formula  space group  case  method  remark  result
wurtzite gallium mononitride  -  pair made of a F atom occupying a N lattice site and a P atom occupying a N lattice site (FN–PN), charge +2, Cs symmetry, local vibrational mode: the highest of 4, in a phonon gap  r2SCAN meta-GGA  -  squared amplitude of the normalized mass-weighted eigenvector on a N atom close to the defect 0.34; fraction of the mode's kinetic energy localized on the defect's P atom 0.28; squared amplitude of the normalized mass-weighted eigenvector on a Ga atom 2.18 Å from the defect P 0.07; squared amplitude of the normalized mass-weighted eigenvector on a Ga atom 2.20 Å from the defect P 0.03; angle of the mode eigenvector to the crystallographic c axis at the defect's phosphorus atom 35 degrees
zinc-blende cadmium(II) telluride  -  F atom occupying a Te lattice site (FTe), charge -1, C2v symmetry, local vibrational mode: the highest of 2, an asymmetric Cd-F-Cd stretch  r2SCAN meta-GGA  -  fraction of the mode's kinetic energy localized on the defect's F atom 0.93; fraction of the mode's kinetic energy on a Cd atom 2.21 Å from the defect's F atom (larger fraction of 2 such atoms) 0.03; lower of the kinetic energy distribution (KED) fractions for the 2 cadmium atoms 2.21 Å from the defect's fluorine 0.03; angle of the mode eigenvector to a ⟨110⟩ axis at the defect's fluorine atom 0 degrees
monoclinic zirconium(IV) oxide  -  pair made of a Hf atom occupying a Zr lattice site and a N atom occupying an O lattice site (HfZr–NO), charge +4, at a 3-fold site of O, C1 symmetry, local vibrational mode: the highest of 2  r2SCAN meta-GGA  -  fraction of the mode's kinetic energy localized on the defect's N atom 0.61; fraction of the mode's kinetic energy on one O atom 1.35 Å from the defect N atom 0.25; fraction of the mode's kinetic energy on one O atom 1.37 Å from the defect N atom 0.14
3C-SiC  F-43m  B on Si's site next to O on C's site, 3C polytype, charge +1, C3v symmetry, local vibrational mode: the only one, mostly of atoms other than the defect's B and O, 2-fold degenerate, in a phonon gap  r2SCAN meta-GGA  -  maximum kinetic energy distribution (KED) fraction among the 3 carbon atoms 1.64 Å from the defect's boron 0.20; 2nd largest fractional contribution to the mode kinetic energy among the 3 C neighbours 1.64 Å away from the B of the defect 0.20; 3rd highest kinetic energy distribution (KED) fraction among the 3 carbon atoms 1.64 Å from the defect's boron 0.20; fraction of the mode's kinetic energy localized on the defect's B atom 0.05
cubic indium monophosphide  F-43m  pair made of a P-on-In antisite defect and a missing In atom (PIn–VIn), charge -1, Cs symmetry, local vibrational mode: the 4th highest of 10 found about its light atoms, mostly of atoms other than the defect's P, in a phonon gap  r2SCAN meta-GGA  further local modes may be missing  modal kinetic energy fraction (one P at 2.28 Å from the defect P) 0.24; fraction of the mode's kinetic energy on one P atom 2.29 Å from the defect P (larger fraction of 2 such atoms) 0.20; fractional contribution to the mode kinetic energy from the lesser contributor of 2 phosphorus atoms 2.29 Å from the defect's phosphorus 0.18; squared amplitude of the normalized mass-weighted eigenvector on a P atom close to the defect 0.07
2H-MoS2  P63/mmc  C on S's site next to a vacancy of S, 2H polytype, at the measured lattice, charge 0, C3v symmetry, local vibrational mode: the highest of 2, 2-fold degenerate  r2SCAN meta-GGA  -  fraction of the mode's kinetic energy localized on the defect's C atom 0.93; maximum kinetic energy distribution (KED) fraction among the 3 molybdenum atoms 1.96 Å from the defect's carbon 0.02; 2nd largest fractional contribution to the mode kinetic energy among the 3 Mo neighbours 1.96 Å away from the C of the defect 0.02; 3rd highest kinetic energy distribution (KED) fraction among the 3 molybdenum atoms 1.96 Å from the defect's carbon 0.02
bixbyite yttrium sesquioxide  -  pair made of an interstitial H atom and the O self-interstitial (H_i–O_i), charge +1, C1 symmetry, local vibrational mode: the 2nd highest of 4, a bend or wag of H across its bond to O  r2SCAN meta-GGA  the structure may be metastable in r2SCAN  fraction of the mode's kinetic energy localized on the defect's H atom 0.94; fraction of the mode's kinetic energy on one O atom 0.99 Å from the defect H atom 0.02; angle of the mode eigenvector to a ⟨100⟩ axis at the defect's hydrogen atom 24 degrees
A-lanthanum sesquioxide  -  pair made of an Al atom occupying a La lattice site and an Al atom occupying a La lattice site (AlLa–AlLa), charge 0, Ci but nearly C2h symmetry, local vibrational mode: the 4th highest of 7  r2SCAN meta-GGA  -  fraction of the mode's kinetic energy on an O atom 1.77 Å from the defect's Al (3rd largest fraction among 4 such atoms) 0.04; proportion of the mode's vibrational kinetic energy localized on one O neighbor 1.77 Å from the Al of the defect (4th highest of 4 such neighbors) 0.04; vibration angle from the c-axis for one of the two defect Al atoms 79 degrees